Relaxed structures from a DFT study of the ligand transfer F* + HBr → Br* + HF, which hands Br to a top Sc atom (originally bonded to 5 F) on ScF3(100) at its fivefold site

They can include metastable forms and reference structures, such as a clean host or a free molecule. Learned potentials proposed many of the starting structures, and made any amorphous part.

A slab (BrF89Sc30), relaxed in r2SCAN+rVV10 with the first 35 atoms held:
120
Lattice="12.7155 0 0 0 12.7155 0 0 0 25" pbc="T T F"
F 8.837 1.39 6.002
F 1.21 3.934 6.002
F 6.298 6.477 6
F 11.379 9.02 6.001
F 3.749 11.561 6.002
Sc 8.912 1.263 7.825
Sc 1.282 3.806 7.824
Sc 6.368 6.349 7.822
Sc 11.455 8.892 7.823
Sc 3.825 11.435 7.824
F 10.866 0.598 7.906
F 0.639 1.844 7.917
F 3.237 3.141 7.907
F 5.725 4.387 7.916
F 8.323 5.684 7.906
F 10.812 6.931 7.918
F 0.694 8.227 7.902
F 3.183 9.474 7.919
F 5.78 10.771 7.905
F 8.268 12.017 7.918
F 4.487 0.663 8.087
F 6.963 1.904 8.101
F 9.573 3.205 8.089
F 12.049 4.447 8.099
F 1.943 5.748 8.091
F 4.419 6.989 8.096
F 7.029 8.292 8.088
F 9.506 9.533 8.1
F 12.117 10.835 8.087
F 1.877 12.076 8.102
Sc 0.005 0.001 8.293
Sc 5.091 2.544 8.293
Sc 10.177 5.087 8.293
Sc 2.548 7.63 8.292
Sc 7.634 10.173 8.293
F 8.955 1.139 9.994
F 1.328 3.7 9.974
F 6.414 6.202 9.974
F 11.516 8.77 9.976
F 3.902 11.322 9.978
F 12.653 0.127 10.207
F 5.037 2.699 10.207
F 10.11 5.254 10.206
F 2.473 7.766 10.209
F 7.552 10.367 10.197
F 7.001 8.276 11.838
F 9.55 3.187 11.917
Sc 1.276 3.804 11.93
Sc 6.371 6.362 11.926
Sc 11.454 8.881 11.929
Sc 3.826 11.444 11.93
F 4.461 0.643 11.997
Sc 8.911 1.266 11.97
F 6.986 1.897 12.03
F 12.08 4.448 12.013
F 1.914 5.725 12.012
F 4.453 6.989 12.005
F 9.536 9.533 11.985
F 12.096 10.792 12.001
F 1.915 12.072 11.987
F 10.814 0.611 12.202
F 0.644 1.902 12.204
F 3.178 3.181 12.161
F 5.737 4.47 12.248
F 8.264 5.727 12.217
F 10.817 6.985 12.213
F 0.637 8.257 12.221
F 3.194 9.541 12.2
Sc 7.634 10.159 12.219
F 5.728 10.807 12.228
F 8.274 12.064 12.227
Sc 5.094 2.549 12.266
Sc 10.173 5.066 12.268
Sc 2.555 7.624 12.271
Sc 0.008 12.699 12.269
F 8.918 1.543 13.991
F 1.232 3.928 13.999
F 6.348 6.651 14
F 11.346 9.008 13.999
F 3.766 11.588 14.005
F 5.05 2.469 14.217
F 10.209 4.918 14.225
F 2.636 7.527 14.227
F 7.584 9.699 14.157
F 0.108 12.541 14.216
F 8.233 11.988 15.101
Sc 8.839 1.088 15.916
Sc 1.266 3.795 15.915
Sc 6.398 6.471 15.916
Sc 11.431 8.834 15.908
Sc 3.813 11.481 15.921
F 10.75 0.507 15.998
F 6.993 1.822 16.103
F 0.652 1.907 16.086
F 5.762 4.578 16.058
F 8.236 5.765 16.117
F 10.811 6.964 16.133
F 0.594 8.227 16.073
F 3.232 9.585 16.132
Sc 7.691 10.31 16.086
F 5.724 10.824 16.133
F 3.135 3.183 16.184
F 9.549 9.504 16.24
F 4.438 0.606 16.306
Sc 5.117 2.594 16.347
F 9.492 2.985 16.305
F 12.12 4.378 16.287
F 1.908 5.658 16.262
F 4.537 7.033 16.303
F 12.07 10.677 16.299
F 1.955 12.03 16.293
Sc 10.137 4.953 16.367
Sc 2.555 7.626 16.364
F 7.025 8.349 16.44
Sc 12.689 12.668 16.352
Br 8.254 12.042 18.036
F 12.62 0.105 18.172
F 5.167 2.73 18.169
F 10.084 5.13 18.185
F 2.467 7.75 18.187

A slab (BrF90HSc30), relaxed in r2SCAN+rVV10 with the first 35 atoms held:
122
Lattice="12.7155 0 0 0 12.7155 0 0 0 25" pbc="T T F"
F 8.837 1.39 6.002
F 1.21 3.934 6.002
F 6.298 6.477 6
F 11.379 9.02 6.001
F 3.749 11.561 6.002
Sc 8.912 1.263 7.825
Sc 1.282 3.806 7.824
Sc 6.368 6.349 7.822
Sc 11.455 8.892 7.823
Sc 3.825 11.435 7.824
F 10.866 0.598 7.906
F 0.639 1.844 7.917
F 3.237 3.141 7.907
F 5.725 4.387 7.916
F 8.323 5.684 7.906
F 10.812 6.931 7.918
F 0.694 8.227 7.902
F 3.183 9.474 7.919
F 5.78 10.771 7.905
F 8.268 12.017 7.918
F 4.487 0.663 8.087
F 6.963 1.904 8.101
F 9.573 3.205 8.089
F 12.049 4.447 8.099
F 1.943 5.748 8.091
F 4.419 6.989 8.096
F 7.029 8.292 8.088
F 9.506 9.533 8.1
F 12.117 10.835 8.087
F 1.877 12.076 8.102
Sc 0.005 0.001 8.293
Sc 5.091 2.544 8.293
Sc 10.177 5.087 8.293
Sc 2.548 7.63 8.292
Sc 7.634 10.173 8.293
F 8.959 1.144 9.993
F 1.36 3.695 9.975
F 6.434 6.208 10.007
F 11.528 8.771 9.975
F 3.901 11.316 9.976
F 12.651 0.123 10.208
F 5.017 2.708 10.206
F 10.071 5.286 10.198
F 2.457 7.764 10.208
F 7.55 10.381 10.192
F 9.468 3.216 11.914
Sc 1.271 3.806 11.928
F 12.049 4.371 11.89
F 6.935 8.3 11.851
Sc 11.458 8.881 11.926
Sc 3.827 11.441 11.928
F 4.378 0.665 11.97
Sc 8.905 1.264 11.968
F 6.956 1.819 12.019
F 1.832 5.747 12.034
Sc 6.37 6.36 11.985
F 4.419 6.906 11.979
F 9.52 9.461 11.956
F 12.019 10.817 12.022
F 1.887 11.993 11.99
F 10.837 0.69 12.201
F 0.721 1.877 12.2
F 3.19 3.259 12.21
Sc 10.18 5.065 12.225
F 10.901 6.954 12.209
F 0.663 8.333 12.223
F 3.272 9.514 12.196
Sc 7.638 10.155 12.207
F 5.755 10.881 12.231
F 8.354 12.04 12.222
Sc 5.087 2.545 12.262
F 5.812 4.43 12.26
F 8.303 5.791 12.28
Sc 2.561 7.621 12.269
Sc 0.008 12.701 12.267
F 8.903 1.558 13.99
F 1.087 3.947 14.005
F 6.265 6.662 14.023
F 11.327 8.977 14.001
F 3.76 11.591 14.002
F 7.634 9.723 14.141
F 5.038 2.385 14.205
F 10.443 4.837 14.183
F 2.629 7.536 14.226
F 0.095 12.563 14.218
F 8.231 12.005 15.095
F 8.325 5.734 15.568
Sc 8.817 1.08 15.909
Sc 1.215 3.815 15.919
F 5.765 4.522 15.944
Sc 11.443 8.833 15.907
Sc 3.813 11.485 15.917
F 10.737 0.527 16.011
Sc 6.441 6.424 15.995
F 6.989 1.834 16.134
F 0.598 1.932 16.107
F 3.084 3.192 16.123
F 0.601 8.23 16.067
Sc 7.695 10.299 16.072
F 5.733 10.847 16.116
Sc 10.095 4.963 16.189
F 1.865 5.667 16.247
F 10.823 6.936 16.178
F 3.243 9.589 16.152
F 4.419 0.608 16.321
Sc 5.089 2.605 16.321
F 9.504 3.019 16.27
F 4.543 7.003 16.303
F 9.565 9.496 16.253
F 12.065 10.68 16.278
F 1.945 12.037 16.274
Sc 12.68 12.673 16.348
Sc 2.586 7.619 16.358
F 7.043 8.377 16.366
F 12.06 4.403 16.452
F 7.151 6.051 17.919
F 9.327 5.294 17.98
H 8.143 5.697 18.018
Br 8.269 12.04 18.03
F 5.103 2.776 18.142
F 12.62 0.089 18.172
F 2.429 7.73 18.179

A slab (BrF90HSc30), relaxed in r2SCAN+rVV10 with the first 35 atoms held:
122
Lattice="12.7155 0 0 0 12.7155 0 0 0 25" pbc="T T F"
F 8.837 1.39 6.002
F 1.21 3.934 6.002
F 6.298 6.477 6
F 11.379 9.02 6.001
F 3.749 11.561 6.002
Sc 8.912 1.263 7.825
Sc 1.282 3.806 7.824
Sc 6.368 6.349 7.822
Sc 11.455 8.892 7.823
Sc 3.825 11.435 7.824
F 10.866 0.598 7.906
F 0.639 1.844 7.917
F 3.237 3.141 7.907
F 5.725 4.387 7.916
F 8.323 5.684 7.906
F 10.812 6.931 7.918
F 0.694 8.227 7.902
F 3.183 9.474 7.919
F 5.78 10.771 7.905
F 8.268 12.017 7.918
F 4.487 0.663 8.087
F 6.963 1.904 8.101
F 9.573 3.205 8.089
F 12.049 4.447 8.099
F 1.943 5.748 8.091
F 4.419 6.989 8.096
F 7.029 8.292 8.088
F 9.506 9.533 8.1
F 12.117 10.835 8.087
F 1.877 12.076 8.102
Sc 0.005 0.001 8.293
Sc 5.091 2.544 8.293
Sc 10.177 5.087 8.293
Sc 2.548 7.63 8.292
Sc 7.634 10.173 8.293
F 8.94 1.143 9.994
F 1.266 3.738 10.007
F 6.353 6.224 9.976
F 11.497 8.764 9.977
F 3.903 11.338 9.977
F 12.651 0.115 10.205
F 5.097 2.685 10.205
F 10.206 5.246 10.203
F 2.502 7.742 10.212
F 7.558 10.361 10.199
F 9.504 3.206 11.901
Sc 6.361 6.364 11.929
F 6.925 8.301 11.857
Sc 11.443 8.884 11.928
Sc 3.817 11.451 11.93
F 4.415 0.66 12.01
Sc 8.902 1.268 11.968
F 3.205 3.231 12.047
Sc 1.274 3.807 11.99
F 8.28 5.788 12.032
F 9.509 9.484 12.004
F 12.033 10.805 11.994
F 1.892 12.032 11.995
F 6.969 1.858 12.073
F 1.85 5.755 12.054
F 4.437 6.945 12.107
F 10.815 0.652 12.184
F 0.668 1.883 12.196
F 12.051 4.408 12.189
Sc 10.155 5.074 12.237
F 10.853 6.97 12.233
F 0.642 8.314 12.191
F 3.235 9.533 12.16
Sc 7.622 10.163 12.221
F 5.736 10.862 12.231
F 8.308 12.053 12.229
Sc 5.084 2.556 12.268
F 5.785 4.459 12.264
Sc 2.543 7.634 12.275
Sc 12.712 12.701 12.267
F 8.939 1.556 13.991
F 1.431 3.826 14.021
F 6.526 6.585 14.025
F 11.359 8.985 14.008
F 3.751 11.565 14.008
F 4.978 2.492 14.219
F 9.822 5.027 14.196
F 2.6 7.651 14.23
F 7.576 9.703 14.162
F 0.053 12.503 14.209
F 8.217 11.996 15.096
F 12.003 4.422 15.584
Sc 8.8 1.093 15.906
Sc 6.43 6.453 15.943
Sc 11.424 8.845 15.917
Sc 3.79 11.485 15.925
F 10.709 0.53 16.025
F 6.96 1.831 16.044
F 0.587 1.898 16.015
Sc 1.21 3.81 15.994
F 5.776 4.575 16.046
F 1.892 5.706 16.124
Sc 7.674 10.315 16.084
F 5.709 10.819 16.125
Sc 10.158 4.941 16.205
F 4.566 7.043 16.229
F 10.752 6.961 16.16
F 0.568 8.225 16.161
F 3.214 9.601 16.196
F 4.423 0.605 16.321
Sc 5.07 2.603 16.348
F 9.451 3.033 16.301
F 3.101 3.192 16.28
F 9.538 9.511 16.252
F 12.042 10.684 16.287
F 1.932 12.043 16.272
Sc 12.664 12.691 16.339
F 8.257 5.744 16.44
Sc 2.558 7.62 16.358
F 7.041 8.342 16.448
F 0.447 4.041 17.929
H 12.175 4.375 18.032
F 10.97 4.78 17.993
Br 8.209 12.062 18.032
F 12.597 0.092 18.164
F 5.275 2.737 18.161
F 2.54 7.658 18.188

A slab (BrF89Sc30), relaxed in r2SCAN+rVV10 with the first 35 atoms held:
120
Lattice="12.7155 0 0 0 12.7155 0 0 0 25" pbc="T T F"
F 8.837 1.39 6.002
F 1.21 3.934 6.002
F 6.298 6.477 6
F 11.379 9.02 6.001
F 3.749 11.561 6.002
Sc 8.912 1.263 7.825
Sc 1.282 3.806 7.824
Sc 6.368 6.349 7.822
Sc 11.455 8.892 7.823
Sc 3.825 11.435 7.824
F 10.866 0.598 7.906
F 0.639 1.844 7.917
F 3.237 3.141 7.907
F 5.725 4.387 7.916
F 8.323 5.684 7.906
F 10.812 6.931 7.918
F 0.694 8.227 7.902
F 3.183 9.474 7.919
F 5.78 10.771 7.905
F 8.268 12.017 7.918
F 4.487 0.663 8.087
F 6.963 1.904 8.101
F 9.573 3.205 8.089
F 12.049 4.447 8.099
F 1.943 5.748 8.091
F 4.419 6.989 8.096
F 7.029 8.292 8.088
F 9.506 9.533 8.1
F 12.117 10.835 8.087
F 1.877 12.076 8.102
Sc 0.005 0.001 8.293
Sc 5.091 2.544 8.293
Sc 10.177 5.087 8.293
Sc 2.548 7.63 8.292
Sc 7.634 10.173 8.293
F 8.957 1.139 9.995
F 1.334 3.696 9.974
F 6.419 6.201 9.975
F 11.517 8.772 9.976
F 3.902 11.323 9.977
F 12.651 0.127 10.207
F 5.029 2.699 10.207
F 10.1 5.255 10.205
F 2.47 7.766 10.208
F 7.554 10.368 10.197
F 6.988 8.279 11.84
F 9.533 3.192 11.92
Sc 1.273 3.804 11.929
Sc 6.37 6.361 11.926
Sc 11.453 8.88 11.929
Sc 3.825 11.443 11.93
F 4.445 0.646 12.001
Sc 8.909 1.266 11.971
F 6.979 1.883 12.022
F 12.072 4.435 11.994
F 1.899 5.728 12.013
F 4.447 6.974 11.997
F 9.531 9.52 11.987
F 12.081 10.796 12.002
F 1.909 12.059 11.986
F 10.816 0.624 12.209
F 0.656 1.897 12.204
F 3.179 3.195 12.176
F 5.748 4.465 12.244
F 8.267 5.741 12.231
F 10.828 6.98 12.21
F 0.64 8.269 12.223
F 3.206 9.535 12.197
Sc 7.633 10.158 12.219
F 5.731 10.819 12.225
F 8.284 12.06 12.229
Sc 5.093 2.548 12.266
Sc 10.172 5.065 12.268
Sc 2.554 7.622 12.269
Sc 0.007 12.698 12.269
F 8.905 1.544 13.993
F 1.201 3.936 13.996
F 6.329 6.651 13.999
F 11.343 9.003 13.998
F 3.766 11.579 14.005
F 5.068 2.468 14.216
F 10.231 4.914 14.225
F 2.643 7.528 14.225
F 7.576 9.701 14.157
F 0.111 12.533 14.215
F 8.222 11.992 15.104
Sc 8.839 1.088 15.919
Sc 1.262 3.796 15.912
Sc 6.398 6.469 15.914
Sc 11.432 8.833 15.907
Sc 3.814 11.48 15.921
F 10.752 0.508 15.991
F 6.995 1.821 16.132
F 0.654 1.904 16.074
F 5.77 4.575 16.07
F 8.24 5.766 16.08
F 10.818 6.963 16.142
F 0.598 8.23 16.059
F 3.234 9.585 16.136
Sc 7.691 10.309 16.086
F 3.133 3.182 16.156
F 1.918 5.655 16.249
F 9.546 9.497 16.23
F 5.724 10.825 16.15
F 4.439 0.606 16.289
Sc 5.114 2.594 16.347
F 9.499 2.983 16.302
F 12.122 4.381 16.321
F 4.537 7.032 16.314
F 12.068 10.678 16.302
F 1.959 12.032 16.299
Sc 10.136 4.954 16.368
Sc 2.556 7.624 16.361
F 7.024 8.345 16.439
Sc 12.691 12.667 16.35
Br 8.283 12.028 18.038
F 12.623 0.115 18.17
F 5.107 2.721 18.17
F 10.018 5.14 18.182
F 2.439 7.746 18.183
